Calculated properties

compound	symmetry	functional	vibrational Helmholtz energy A_vib at 50 K [meV/atom]	vibrational Helmholtz energy A_vib at 100 K [meV/atom]	vibrational Helmholtz energy A_vib at 200 K [meV/atom]	vibrational Helmholtz energy A_vib at 298 K [meV/atom]	vibrational Helmholtz energy A_vib at 600 K [meV/atom]	vibrational Helmholtz energy A_vib at 1000 K [meV/atom]
PdSiSe3	C2/m	r²SCAN+rVV10	36	31	12	-17	-149	-383
monoclinic CuAl2CrTi2S8	Cm	r²SCAN	47	45	34	13	-90	-284
monoclinic C16H12FeN6S4	P2_1/c	r²SCAN+rVV10	182	180	172	160	100	-19
orthorhombic Bi4Se3S3	Pmc2_1	r²SCAN+rVV10	22	16	-11	-50	-211	-484
rhombohedral tin(II) telluride	R3m	r²SCAN+rVV10	13	3	-31	-78	-266	-576
Na5InS4	P21/m	r²SCAN	31	28	9	-21	-155	-392
tetragonal Sc11Ge10	I4/mmm	r²SCAN	32	29	12	-16	-145	-375
monoclinic Ba2MnNbO6	C2/c	r²SCAN+U	56	55	44	25	-72	-257
rhombohedral CaMgSe2	R-3m	r²SCAN	29	25	6	-24	-159	-399
half-Heusler TaCoSn	-	r²SCAN	34	31	15	-12	-137	-362
Mo2Co21B6	Fm-3m	r²SCAN	54	52	43	24	-71	-254
tetragonal GaGeMoO6	P4_2nm	r²SCAN+U	77	76	70	58	-14	-164
orthorhombic SrVO3Cl	Pnma	r²SCAN	61	58	45	24	-77	-267
laurionite-type strontium hydroxide iodide	-	r²SCAN	96	91	71	42	-82	-300
K3V5O14	P31m	r²SCAN	69	66	53	33	-64	-247
trigonal AgMgIrF6	P-31c	r²SCAN	51	48	34	11	-98	-299